Calculated properties

Interstitial chlorine diffusion in hexagonal niobium nitride (NbN) in P-6m2 (ground state Cl_N with the N atom pushed out, slow direction lying in (001)) was studied in r²SCAN + harmonic transition-state theory (remark: not checked against measurements; the small cell strains the interstitial, raising its energy; the small cell strains the saddle, raising its energy; a lower path may have been missed; most of the impurity would be trapped at vacancies, so a measured diffusivity would be lower; reaching this path from the most stable site may cost more), where its log10 diffusivity (m²/s, T = 100 °C) equals -63.5, its log10 diffusivity (m²/s, T = 400 °C) equals -38.1, its log10 diffusivity (m²/s, T = 800 °C) equals -26.4, its Arrhenius activation energy Ea of diffusion at 400 °C equals 4.21 eV and its common logarithm of the diffusion frequency factor D₀ in m²/s at 400 °C equals -6.6.
an antiparallel bilayer of CdI2-type ZnCl2 on HfS2 in AbC BaC stacking (sites lettered from the bottom, anions in capitals, strained to a common lattice) was studied in HSE06-D3(BJ) on r²SCAN+rVV10 geometries (remark: not checked against measurements; sensitive to the layer spacing, which this method didn't relax), where its total energy relative to the AbC AcB stacking equals 8.60 meV per unit cell.
A gold dopant on a magnesium site in cubic MgZn3Se4 in P-43m (ordered phase of the alloy) was studied in DD-RSH-CAM, where its nearest-neighbour Au–Se distance, charge state +1 equals 2.47 Å, its displacement of Au from the lattice site in charge state +1 equals 0.24 Å, its nearest-neighbour Au–Se distance, charge state 0 equals 2.53 Å and its displacement of Au from the lattice site in charge state 0 equals 0.06 Å.
V_O–2H complex in low-density a-InGaZnO4 (5.53 g/cm³) (mean of the values at the individual sites) was studied in HISS + transition-state theory with r²SCAN prefactors (remark: a learned potential made the glass; not checked against measurements), where its decimal logarithm of the per-second rate of the lowest-barrier step from two metal-bonded H to H2 at 100 °C, charge 0 equals -8.0, its decimal logarithm of the per-second rate of the lowest-barrier step from two metal-bonded H to H2 at 250 °C, charge 0 equals -1.9 and its decimal logarithm of the per-second rate of the lowest-barrier step from two metal-bonded H to H2 at 400 °C, charge 0 equals 1.5.
Within LAK on r²SCAN geometries, an O atom (bonded to 3 Ga; 3.02 Å from the defect) at interstitial H (charge -1; as H on metal; nearest metals Ga at 1.7 Å, In at 1.9 Å, In at 2.4 Å, Ga at 2.9 Å and Ga at 3.4 Å) in amorphous In-Ga mixed oxide with a molar In-to-Ga ratio of 1:2 (remark: such values missed their lab check; a learned potential made the glass; usually not the lowest form at this charge) is found to have an oxygen-17 quadrupolar coupling C_Q of 5.59 MHz.
Si diffusion along the coincidence interface of Ir(111) with N-terminated TiN(111) (matched at 16:13 surface cells, rotated by 13.9°, TiN strained by 0.8% and 0.8%) was studied in RPBE (remark: the same calculation in r2SCAN missed its lab check; an idealized interface), where its E_seg relative to the most stable bulk Ir site (negative = bound) equals -1.37 eV.
Within r²SCAN+rVV10, the reaction Ga(C2H5)2* → GaC2H5* + H* + C2H4(g) (β-hydride elimination; the group's β H atom goes to a surface Ga atom that is three or more bonds from its site) at two bonded surface atoms (Ga-H and Sb-Ga(C2H5)2) on otherwise clean GaSb(110) (1.58 nm² cell) is found to have a Bader charge of the reacting H atom at the transition state of -0.33 e.
an antipolar Pbca HfO2 (100) slab in vacuum (7 cation layers) (10.0 x 5.2 x 5.0 Å reference cell for hkl, uncovered surfaces) was studied in r²SCAN on r²SCAN+rVV10 geometries (remark: not checked against measurements), where its absolute value of the vacuum-level discontinuity across the film equals 0.18 eV.
the reaction SiH3Cl* → SiH2Cl* + H* on Si-terminated PtSi(011) (axes b < a < c) precovered with 4.4 PF3 per nm² (simulation cell of 1.58 nm² in the surface plane) was studied in r²SCAN+rVV10//rev-vdW-DF2 (remark: the same calculation in rev-vdW-DF2 missed its lab check on clean surfaces' barriers; the layer rearranges into a lower form than its reference; the layer has a lower arrangement that the search missed; counts from the reactant's rearranged layer; the search may have missed a lower arrangement of the layer; the top lies below the separated reactants or products), where its Ea from the adsorbed reactant equals -0.01 eV.
trisilylamine adsorbed on bare hexagonal La2O3(0001) (coverage 0.83 per nm², intact) was studied in HSE06-D3//r²SCAN+rVV10 (remark: not checked against measurements), where its adsorbate binding energy Eb (more negative = stronger binding) equals -2.01 eV.
a bilayer of H-MoSeTe (Te-Mo-Se from the bottom) on H-MoSeTe (Se-Mo-Te from the bottom) in AbA CbC stacking (registry given bottom first, anions in caps) was studied in rev-vdW-DF2 with spin-orbit coupling (remark: not checked against measurements), where its Ev(K) vs. top-surface vacuum level equals -5.606 eV, its fraction of the VBM state localized on layer 1 from the bottom equals 50 %, its fraction of the VBM state localized on layer 2 from the bottom equals 50 %, its CBM energy at 0.58 of the distance from Γ to K, referenced to the top-surface vacuum level equals -4.509 eV, its proportion of the conduction-band-edge state localised in layer 1 from the bottom equals 50 % and its proportion of the conduction-band-edge state localised in layer 2 from the bottom equals 50 %.
the aqueous cleavage of the Al-O bond of [AlF2(H2O)3-OH2]⁺ by water (microsolvated by 3 additional waters, water exchange in pure water) was studied in ωB97M-V/SMD//B3LYP-D4 (remark: this method missed its lab check; ωB97M-V's barriers on metals are below measured ones), where its in vacuo electronic energy contribution to the free energy of activation at 25 °C equals 98.0 kJ mol⁻¹, its continuum solvation contribution to the Gibbs energy of activation at 25 °C equals -56.3 kJ mol⁻¹, its vibrational zero-point term in the activation Gibbs energy at T = 25 °C equals -2.5 kJ mol⁻¹, its thermal enthalpy correction to ΔG‡ (excluding ZPE) at 25 °C equals -0.2 kJ mol⁻¹ and its entropy correction (-TΔS) to the Gibbs activation energy at 25 °C equals -0.9 kJ mol⁻¹.